otherwise clean Si(001)-2×1, with one Ge atom in the nearest like top site that isn't bonded to the site, reaction PH2* → PH* + H* (decomposition of an adsorbed fragment; the group's H moves to a surface Si atom that is two bonds from its site, and its P atom bonds to a surface Ge atom that is two bonds from its site) at the two atoms of one dimer (Si-PH2 and Si-H), 2.36 nm² cell by r²SCAN+rVV10 (remark: a bare dimer is flat rather than buckled in some state) -> ΔZPE‡ -0.11 eV
SiF2I* → SiF2* + I* on the Si-terminated (10-11) surface of hexagonal MoSi2 by RPBE//rev-vdW-DF2 (remark: the surface itself rearranges) -> activation barrier relative to the adsorbed reactant 0.38 eV
loss of one H atom from adsorbed CH3CH(CH3)O to the surface, forming CH3C(CH3)O* and H*, on Si-terminated TiSi2 (C54) (111) by rev-vdW-DF2 (remark: not checked against measurements) -> Δ_rE for separately adsorbed species 0.46 eV
HfSi [Pnma], 0.2 at.% excess Si by PBEsol + dilute-defect thermodynamics (remark: the same calculation in r2SCAN missed its lab check on diffusion in compounds; a lower path may exist) -> effective diffusion activation energy, Hf vacancy mechanism, c direction, 300 °C, including vacancy formation and migration 4.92 eV, effective activation energy for diffusion along c via the Si antisite-vacancy pair at 300 °C (formation + migration) 3.86 eV, effective diffusion activation energy parallel to c at 300 °C, divacancy mechanism, including formation and migration terms 6.17 eV, Q_eff (Hf interstitial, ∥ c, 300 °C), formation plus migration 10.87 eV
gaseous BiMe2Et by PBE0-D3(BJ) -> shortest Bi-C bond length (center to ligand) 2.252 Å, d_max(Bi-C), center to ligand 2.262 Å, IAO partial charge of the central Bi atom 0.70 e, central-atom Bi charge from Bader charge analysis 0.93 e
single O2 molecule in an interstitial position in amorphous 1:1 In-Ga oxide by HSE06 (remark: a learned potential made the glass; not checked against measurements, and a related check on crystals missed) -> standard deviation over sites beside voids of the effective correlation energy U 0.53 eV
crystalline InGaZnO4 (R3m) at a substitutional Nb doping level of 3.1×10²¹/cm³ (Ga-site fraction 25%), crystal with Ga and Zn in separate layers, periodic array of neutral dopants, at the undoped r2SCAN lattice, site symmetry m, no spin-orbit coupling by r2SCAN (remark: not checked against measurements; another form is close in energy, and other methods may prefer it; dopant states pin the Fermi level, so the carrier count is an estimate) -> mean energy of the lowest majority-spin Nb d level in the conduction band (above the valence band edge) 2.85 eV, bottom of the lowest majority-spin Nb d level in the conduction band (above the valence band edge) 2.77 eV, top of the lowest majority-spin Nb d level in the conduction band (above the valence band edge) 2.95 eV, fractional occupation of the lowest-energy majority-spin Nb d level in the CB 100 %, share on Nb of the lowest majority-spin Nb d level in the conduction band 75 %
fluorinated bixbyite In2O3(111), with 10.1 F per nm², band of the In-F stretch of F bonded to two In (4 modes per cell), 1.8 nm² cell by r²SCAN+rVV10 (remark: one of several forms of this termination; noisy force constants; less sure, as it couples to atoms that were held) -> portion of the band attributable to the stated motion 59 %
binding of S2O3²⁻ to [Ag(H2O)5]⁺ in water to give [Ag(S2O3)(H2O)]⁻ and 4 H2O, ligand, in any protonation state: thiosulfate by ωB97M-V/SMD//B3LYP-D4 with no outer waters (remark: this method missed its lab check; the method's mean absolute error on like measurements is 8.1 log units; a structure keeps a stray imaginary mode) -> log10 K_assoc at T = 25 °C 15.8, standard-state reaction Gibbs free energy (25 °C) -90.1 kJ/mol
hexagonal GaN, Ga vacancy complexed with H in an interstitial position, net spin 1 μB at charge -1 and 0 μB at charge -2 by HISS + one-dimensional multiphonon theory with HSE06 coupling (remark: from an extrapolated curve; other routes probably dominate; such values missed their lab check badly, and real capture can be far faster) -> hole capture cross-section σ_p at 300 K via direct multiphonon emission, defect charge q = -2 before capture 6.8e-20 cm²
free-standing (100) slab of polar orthorhombic (Pca21) HfO2 with 4 cation layers, polar axis c, with 2 × (O replaced by 2 F) on each face per 25 Å² cell by r²SCAN+rVV10 (remark: not checked against measurements) -> surface energy γ (mean of both faces, relative to the crystal and free HF and H2O at 0 K) -1.1 J/m², energy measured from bulk monoclinic (P21/c) and reservoirs of free HF and H2O at 0 K -381.1 meV per cation, E(parent bulk) − E(monoclinic P21/c bulk) 44.8 meV per cation, reaction energy relative to the bare film per O replaced by 2 F, consuming HF and releasing H2O (negative if favorable) -2.382 eV, absolute difference in E_vac between the top and bottom surfaces 0.00 eV, shift in bulk-based ionization potential from the bare-slab value (averaged over both surfaces) 1.54 eV
amorphous In-Ga oxide (In:Ga = 2:1), In atom (bonded to 6 O; 3.72 Å from the defect) at an O vacancy (charge 0; the missing O was bonded to 1 In and 2 Ga; nearest metals Ga at 2.0 Å, In at 2.1 Å, Ga at 2.3 Å, In at 2.4 Å and In at 3.2 Å) by LAK on r²SCAN geometries (remark: such values missed their lab check, which had only other elements; a learned potential made the glass) -> quadrupole coupling constant C_Q of ¹¹⁵In -359 MHz
amorphous Si3N4 surface with 4.3 NH2 nm⁻² and 4.3 NH nm⁻², MoCl5 adsorbed on a full inhibitor layer of HCOOH (bound by HCOOH + NH2* → CHO2* + NH3; 4.3 per nm²), 1.16 nm² cell, gas at 10 Pa by transition-state theory on optB88-vdW//r²SCAN+rVV10 (remark: not checked against measurements; one patch of a glass that a learned potential made; the slab has a lower form; with estimated vibrations) -> log10 of the equilibrium fractional coverage by the intact molecule at 400 °C, ignoring reactions -5.0
Al [Fm-3m], unsupported Ø 1.47 nm nanowire with [110] axial orientation, made, 30 atoms per repeat, 300 K, current along the wire by PBEsol on rescaled r²SCAN geometries (remark: not checked against measurements) -> ballistic conductance at E − E_F = -0.2 eV 34.3 G₀, ballistic conductance at E − E_F = -0.1 eV 26.2 G₀, ballistic conductance at E − E_F = +0.1 eV 23.6 G₀, ballistic conductance at E − E_F = +0.2 eV 26.0 G₀
transfer of C2H4 from adsorbed Rh(C2H4) to the Rh(211) surface, leaving a Rh adatom by RPBE//rev-vdW-DF2 (remark: this method puts whole depositions too far uphill) -> Δ_rE for separately adsorbed species 0.11 eV
pseudomorphic Ta on bare ZrN(100) by r²SCAN+rVV10 -> biaxial misfit strain relative to the film's own bcc (100) plane (tensile positive) -1.8 %